Q: What does r2SCAN on r2SCAN+rVV10 geometries give for a C atom (bonded to 3 H and N; one of 4 alike) of intact adsorbed SiMe2(NMe2)2 on bare NiAl(110) (coverage 1.08 per nm²) (remark: the hole is probably overscreened in this small cell)?
A: The Bader charge of C (with the core hole, counting its charge) is -0.82 e and the adsorbate's gain of Bader electrons with the core hole (which overstates the charge transfer) is 0.40.

Task: estimate the r2SCAN on r2SCAN+rVV10 geometries result for a C atom (bonded to 3 H and C; C-C 1.53 Å; 0.3 Å below the adsorbate-free surface's top heavy atom) of intact adsorbed GaEt3 on bare a-InGaZnO$_{4}$ (at a coverage of 0.86/nm²) (remark: one small patch, and a learned potential made the glass; partly dissociated, with a bond stretched by over 18%; at best metastable, as a reacted form is lower).
Answer: Bader charge of C (ground state) -0.04 e, Bader charge of C (with the core hole, counting its charge) -1.12 e and adsorbate's gain of Bader electrons with the core hole (which overstates the charge transfer) 0.11

Q: What does r2SCAN on r2SCAN+rVV10 geometries give for a C atom (bonded to 3 H and C; one of 6 alike) of intact adsorbed SiH2(NHtBu)2 on clean α-Al$_{2}$O$_{3}$(0001) surface (at a coverage of 0.73/nm²) (remark: partly dissociated, with a bond stretched by over 18%; a bond of the surface opens)?
A: The Bader charge of C (ground state) is -0.02 e, the Bader charge of C (with the core hole, counting its charge) is -1.10 e, the adsorbate's gain of Bader electrons with the core hole (which overstates the charge transfer) is 0.08 and the range of the initial-state C 1s shifts over the like atoms (highest less lowest) is 0.41 eV.

Q: What does r2SCAN on r2SCAN+rVV10 geometries give for a C atom (bonded to O and W, and to 3 Ru of the surface; one of 2 alike) of intact adsorbed W(CO)6 on clean Ru(0001) surface (at a coverage of 0.99/nm²) (remark: at best metastable, as a reacted form is lower)?
A: The Bader charge of C (ground state) is 0.35 e, the Bader charge of C (with the core hole, counting its charge) is -0.33 e, the adsorbate's gain of Bader electrons with the core hole (which overstates the charge transfer) is 1.13 and the range of the initial-state C 1s shifts over the like atoms (highest less lowest) is 0.18 eV.

Task: estimate the r2SCAN on r2SCAN+rVV10 geometries result for a C atom (in CH3; bonded to 3 H, and to Si of the surface) of reacted BMe3 (split into C2H6B (on Si) and CH3 (on Si)) on unpassivated silicon (100) in the p(2×2) tilted-dimer structure (at a coverage of 0.85/nm²) (remark: other products may be lower).
Answer: Bader charge of C (ground state) -0.57 e, Bader charge of C (with the core hole, counting its charge) -1.39 e and adsorbate's gain of Bader electrons with the core hole (which overstates the charge transfer) 0.24

Task: estimate the r2SCAN on r2SCAN+rVV10 geometries result for a C atom (bonded to 3 C and Ru; one of 2 alike) of intact adsorbed Ru(EtCp)2 on clean Mo(110) surface (at a coverage of 0.89/nm²) (remark: partly dissociated, with a bond stretched by over 18%).
Answer: Bader charge of C (ground state) -0.10 e, Bader charge of C (with the core hole, counting its charge) -1.14 e and adsorbate's gain of Bader electrons with the core hole (which overstates the charge transfer) 0.87

Q: What does r2SCAN on r2SCAN+rVV10 geometries give for a C atom (in C4H8O; bonded to 3 H and C) of reacted butanal (turned into C4H9O2 (with OH from the slab, on Si)) on α-cristobalite SiO2(101) with 4.9 single silanols per nm² (coverage 0.61 per nm²) (remark: other products may be lower)?
A: The Bader charge of C (ground state) is 0.02 e, the Bader charge of C (with the core hole, counting its charge) is -1.09 e and the adsorbate's gain of Bader electrons with the core hole (which overstates the charge transfer) is 0.06.

Task: estimate the r2SCAN on r2SCAN+rVV10 geometries result for a C atom (bonded to 2 H and O, and to 2 Ru of the surface) of intact adsorbed HCHO on bare RuAl(110) (coverage 1.00 per nm²).
Answer: Bader charge of C (ground state) 0.29 e, Bader charge of C (with the core hole, counting its charge) -0.54 e and adsorbate's gain of Bader electrons with the core hole (which overstates the charge transfer) 0.84